Formula, Space group, Theory, Volume [Å³ per atom]
tetragonal lithium orthothiostannate (Li4SnS4), P42/nmc, GGA-PBEsol, 20